With r2SCAN, we obtain for TiNb3C4 [Cmmm] a K_0 of 300 GPa.
Calculations on triclinic LiSrLa3ZnSb2O12 [P1] with r2SCAN yield a K_0 of 123 GPa.